formula, system, method, vertical ionization potential [eV], adiabatic electron affinity EA_ad [eV]
gaseous tBu-dad, "name: 1,4-di-tert-butyl-1,4-diazabutadiene", B2GP-PLYP-D3(BJ)//ωB97X-D3(BJ), 9.16, 0.10